Computed values

crystal & space group & case & functional & remark & result \\
\hline
scandium zirconium nitride (Sc$_{8}$ZrN$_{6}$) & R$\bar{3}$, no. 148 & neutral Sc vacancy defect ($\mathrm{Vac_{Sc}}$) (6-fold site), 30 atoms per supercell & HSE12s & - & DOS near E$_{F}$ (about ±0.4 eV) 0.289 states/eV per atom \\
wolframite-type MgMoO$_{4}$ & - & (001) facet, film thickness 9.8 Å & DFT (r2SCAN) & - & EA 4.8 eV \\
intermetallic Ni$_{3}$AgAl$_{4}$ & R3m, no. 160 & - & SevenNet-0 (machine-learned potential) & - & incompressibility 106 GPa \\
intermetallic V$_{3}$Cr$_{3}$W$_{2}$ & R$\bar{3}$m, no. 166 & - & mBEEF & - & calculated E$_{gap}$ 0.0 eV \\
strontium germanide (Sr$_{5}$Ge$_{3}$) & I4/mcm, no. 140 & - & TM & doubtful: the average over energy may be far from the value at the Fermi level itself, and can even change the other way & DOS near E$_{F}$ (about ±0.4 eV) 0.594 states/eV per atom \\
Heusler HfPd$_{2}$Sn & - & - & AM05 & - & calculated E$_{gap}$ 0.0 eV \\
Na4CdHgSn2Se8 & P-42m & - & hybrid DFT (HSE06) & - & D$_{calc}$ 5.119 g/cc; nearest-neighbor distance averaged over all atoms 2.738 Å; a 7.742 Å; unit-cell parameter c 6.896 Å; mean nearest-neighbour (NN) distance of mercury for a coordination number of 4 2.725 Å; mean nearest-neighbour (NN) distance of cadmium for a coordination number of 4 2.709 Å \\
VSnS2Se2 & P-3m1 & In substituting for Sn, 1 in 4 & r2SCAN+D3(BJ) & - & a 3.570 Å; unit-cell parameter c 11.54 Å; mean distance between the dopant and its 6 nearest neighbours 2.574 Å; relative change in mean atomic volume -2.895 % \\
Pb$_{2}$Sn$_{2}$S$_{3}$Se & P4mm, no. 99 & (110) facet, film thickness 11.7 Å & DFT-PBEsol & - & EA 3.4 eV \\
intermetallic Mg$_{3}$Y$_{3}$Cu$_{2}$Ga & P$\bar{6}$2m, no. 189 & substitutional Li on the Mg site ($\mathrm{Li_{Mg}}$), substitution level 1/9 & DFT-PBEsol & - & DOS near E$_{F}$ (about ±0.4 eV) 0.729 states/eV per atom \\
ZrCo2Zn & P4/mmm & neutral Zr-on-Zn antisite, 32-atom cell, from the pure elements & DFT-PBEsol & - & E$_{form}$ 0.5 eV \\
intermetallic Sr$_{3}$CaAl$_{8}$ & Cm, no. 8 & - & MS-B86bl & - & DOS near E$_{F}$ (about ±0.4 eV) 0.478 states/eV per atom \\
ilmenite-type LiNbO$_{3}$ & R$\bar{3}$, no. 148 & substitutional In on the Nb site ($\mathrm{In_{Nb}}$), substitution level 1/8 & DFT-PBEsol & - & ΔE$_{sub}$ 9.2 eV \\
Ni6Ge2Si & P-62m & (10-10) surface, 16.7 Å film & optPBE-vdW & doubtful: it includes the strain energy of another functional's geometry & E$_{surf}$ 1.7 J/m² \\
intermetallic CoPt$_{3}$ & Pmmm, no. 47 & (110) facet, film thickness 8.8 Å & hybrid DFT (HSE06) & - & calculated E$_{gap}$ 0.0 eV \\
zirconium platinum silicide (ZrPtSi$_{2}$) & P2$_{1}$/m, no. 11 & neutral native Si interstitial ($\mathrm{Si_{i}}$), 32-atom simulation cell, with respect to the elemental phases & DFT-PBEsol & - & E$_{form}$ 3.4 eV \\
Ta$_{3}$Nb$_{4}$C$_{2}$N$_{5}$ & P3m1, no. 156 & - & PET-OMat-S (machine-learned potential) & - & C$_{44}$ 171.9 GPa; isotropic Poisson ratio (VRH) 0.241 \\
calcium cobalt arsenide (CaCo$_{4}$As$_{2}$) & - & (100)-oriented film, thickness t ≈ 14 Å (ordered-cell indices), Sb substitution at the outermost As sites & DFT (r2SCAN) & doubtful & WF 4.7 eV \\
LaYSbBi & R3m & - & DFT (LDA) & doubtful: it includes the strain energy of another functional's geometry & ΔH$_{f}$ -1.1 eV atom⁻¹ \\
CeCu2Si2 & I4/mmm & (100) surface, 6.0 Å film & hybrid DFT (HSE06) & doubtful: it includes the strain energy of another functional's geometry & E$_{surf}$ 1.8 J/m² \\
rubidium iridium oxide (Rb$_{4}$IrO$_{4}$) & I4/m, no. 87 & (100) facet, film thickness 8.2 Å & HISS & not the ground state; doubtful: it includes the strain energy of another functional's geometry & E$_{surf}$ 0.5 J/m² \\
La$_{2}$Ni$_{2}$GeAs & P$\bar{6}$m2, no. 187 & substitutional Ca on the La site ($\mathrm{Ca_{La}}$), substitution level 1/8 & PBEsol+DMFT & - & max. long-lived d moment (PM state) 0.091 Bohr magnetons; maximum short-time (τ = 0) d-shell moment 1.017 Bohr magnetons \\
AlPSSe3 & P1 & I substituting for S, 1 in 8 & DFT-PBEsol & - & total spin moment per cell 1 Bohr magnetons; max. atomic spin moment m$_{s}$ 0.202 Bohr magnetons \\
VWRu6 & P-6m2 & neutral Ru vacancy (site 1 of 2), 24-atom cell, from the pure elements & PET-MAD-S 1.6 (machine-learned potential) & - & E$_{form}$ 2.5 eV \\